| crystal | symmetry | theory | first-neighbor distance r(Cu–S) [Å] | first-neighbor distance r(Sn–S) [Å] | first-neighbor distance r(Ca–S) [Å] |
|---|---|---|---|---|---|
| tetragonal CaCu₂SnS₄ | I-42m, #121 | r²SCAN | 2.34 | 2.42 | 2.71 |